Simulation summary

Task: estimate the r2SCAN+SOC result for Sc4Cu2ZnAl [R-3m].
Answer: density of states within about 0.4 eV of the Fermi energy 0.736 states/eV per atom

Task: estimate the DFT-PBEsol result for Ta2Zr2In2AlGa [No. 99] (3 + 3 superlattice).
Answer: mean atomic volume 18.6 Å³/atom

Task: estimate the DFT-PBEsol result for La2Ir3NiAs4 [No. 115].
Answer: ΔE_f -0.82 eV/atom

Task: estimate the TASK result for LaCeCu2Si2 [No. 187] (2 + 2 superlattice).
Answer: net spin moment 0.17 Bohr magnetons per atom

Task: estimate the DFT-PBEsol result for PdCd2Cu2Au2 [Pm] (2 + 2 superlattice).
Answer: density of states within about 0.4 eV of the Fermi energy 0.314 states/eV per atom

Q: What does TPSS give for MoRuSi [No. 187]?
A: The density of states within about 0.4 eV of the Fermi energy is 0.480 states/eV per atom.

Task: estimate the DFT-r2SCAN result for Mg2Cd2CoCu3 [P4/mmm] (2 + 2 superlattice) (remark: doubtful: differences from other cells or methods may come from unequal k-meshes, smearings or other settings).
Answer: net spin moment 0.19 Bohr magnetons per atom

Q: What does MS2 give for ZrTaV2Ge2 [No. 99] (remark: doubtful: it includes the strain energy of another functional's geometry)?
A: The ΔE_f is -0.63 eV/atom.

Q: What does RPA@r2SCAN give for Cr2CoB2 [No. 71]?
A: The ΔE_f is -0.34 eV/atom.

Q: What does PET-OMat-S (machine-learned potential) give for MnNi2Pd2Cu3 [P4mm] (1 + 1 superlattice)?
A: The polycrystalline shear modulus in the Voigt-Reuss-Hill approximation is 52.30 GPa, the modulus of elasticity (Hill average) is 139.8 GPa, the maximum zone-centre phonon frequency ω_max of the modelled cell is 251.9 cm⁻¹, the Hill-averaged Poisson ratio is 0.337, the longitudinal wave speed c_L in a polycrystal is 4.737 km/s and the polycrystalline shear wave velocity is 2.352 km/s.

Q: What does HSE06+BSE give for Be8CoIrAl2 [No. 115] (2 + 2 superlattice)?
A: The median optical transition energy is 2.734 eV.

Task: estimate the DFT-PBEsol result for Zr2CN [No. 123] (1 + 1 superlattice).
Answer: mean atomic volume 12.3 Å³/atom

Q: What does sX-LDA give for tetragonal scheelite bismuth vanadate?
A: The strong-absorption onset (α = 10 μm⁻¹) is 3.303 eV, the reflectivity at 589 nm is 19.96 %, the refractive index at 589 nm is 2.615, the optical constant k at λ = 589 nm is 0.000, the refractive index at 193 nm is 2.637 and the optical constant k at λ = 193 nm is 1.344.
When BiVO4 (phase not stated) is measured, the refractive index is 2.45 (single crystal, at 670 nm, mean refractive index).

Q: What does DFT-r2SCAN give for IrGaSi [No. 13] (2 + 2 superlattice)?
A: The calculated density is 10.42 g/cm3, the average nearest-neighbor distance ⟨d_NN⟩ is 2.433 Å, the unit-cell edge length a is 7.033 Å, the lattice constant b is 6.933 Å, the c is 8.390 Å and the ∠(a, c) of the conventional cell is 115.3 °.

Q: What does DFT-PBEsol give for WRu2In [No. 225]?
A: The density of states within about 0.4 eV of the Fermi energy is 1.167 states/eV per atom.

Task: estimate the PET-OMat-S (machine-learned potential) result for FeRuPt [No. 107] (remark: not the ground state).
Answer: single-crystal elastic constant C44 190.2 GPa, maximum zone-centre phonon frequency ω_max of the modelled cell 274.6 cm⁻¹, Hill-averaged Poisson ratio 0.221, longitudinal wave speed c_L in a polycrystal 5.266 km/s, polycrystalline shear wave velocity 3.153 km/s and Debye temperature (elastic) 439.3 K

Task: estimate the PET-OMat-S (machine-learned potential) result for HfZrCN [No. 164] (4 + 4 superlattice).
Answer: ΔE_f -1.36 eV/atom

Q: What does DFT-PBEsol give for SrCaPt4Sb4 [No. 99] (1 + 1 superlattice)?
A: The calculated E_gap is 0.00 eV.

Task: estimate the MACE-MPA-0 (machine-learned potential) result for NbWIr6 [No. 187] (1 + 1 superlattice).
Answer: bulk modulus B 391 GPa

Q: What does PET-OMat-S (machine-learned potential) give for PtPdNiAl [Pmmm]?
A: The Debye temperature (elastic) is 345.6 K.

Q: What does DFT-HSE06 give for Ba3PtPd4Au4 [No. 3] (2 + 2 superlattice)?
A: The mean atomic volume is 21.7 Å³/atom.

Task: estimate the DFT-r2SCAN result for HfFeZn2Ag2 [P-4m2] (2 + 2 superlattice).
Answer: ΔE_f 0.13 eV/atom

Q: What does DFT-r2SCAN give for TaNbNi3 [P21/m] (2 + 2 superlattice)?
A: The calculated density is 11.06 g/cm3, the average nearest-neighbor distance ⟨d_NN⟩ is 2.578 Å, the unit-cell edge length a is 6.308 Å, the lattice constant b is 3.150 Å, the c is 13.59 Å and the ∠(a, c) of the conventional cell is 90.01 °.

Q: What does DFT-PBEsol give for Y3Ru2Cd [No. 123]?
A: The calculated E_gap is 0.00 eV.